Calculated properties

Q: What does r²SCAN give for RbClF [I4/mmm]?
A: The ΔE_f is -2.01 eV per atom.

Task: estimate the GGA-PBEsol result for LaPt2Zn4 [P42/mnm].
Answer: ΔE_f -0.65 eV per atom

Task: estimate the TM result for LiAuP2 [C2/m] (remark: doubtful: it includes the strain energy of another functional's geometry).
Answer: ΔE_f -0.26 eV per atom

Q: What does LDA give for Mg4Zr4ZnCd [Cmmm] (remark: doubtful: it includes the strain energy of another functional's geometry)?
A: The ΔE_f is -0.06 eV per atom.

Q: What does MACE-MPA-0 (machine-learned potential) give for ZrOs3B2 [P6/mmm]?
A: The ΔE_f is -0.33 eV per atom.

Task: estimate the GGA-PBEsol result for Mg2SeTe [I-42d].
Answer: ΔE_f -1.01 eV per atom

Task: estimate the PET-MAD-S 1.6 (machine-learned potential) result for K2MgZrS4 [P2/m].
Answer: ΔE_f -1.76 eV per atom

Q: What does PET-MAD-S 1.6 (machine-learned potential) give for Pd2AgSn [Fm-3m]?
A: The ΔE_f is -0.38 eV per atom.

Task: estimate the PET-MAD-S 1.6 (machine-learned potential) result for Ba3SrSn2Te6 [P1].
Answer: ΔE_f -1.47 eV per atom

Task: estimate the GGA-PBEsol result for Ga4AlP3As2 [R3m].
Answer: ΔE_f -0.39 eV per atom

Task: estimate the r2SCAN-L result for Zr5C4 [R-3m] (remark: doubtful: it includes the strain energy of another functional's geometry).
Answer: ΔE_f -0.92 eV per atom

Q: What does GGA-PBEsol give for Ti2Ta2Ru3Cu [R3m]?
A: The ΔE_f is -0.38 eV per atom.

Q: What does r2SCAN+rVV10 give for CsLaIn2I6 [R3] (remark: doubtful: it includes the strain energy of another functional's geometry)?
A: The ΔE_f is -1.45 eV per atom.

Q: What does MS-PBEl give for LuHOS [P2_1/m]?
A: The ΔE_f is -1.96 eV per atom.

Q: What does r²SCAN give for Nb2Mn2FeAl [Cmcm]?
A: The ΔE_f is -0.16 eV per atom.

Q: What does r²SCAN give for RbK5AsBi [P-6m2]?
A: The ΔE_f is -0.45 eV per atom.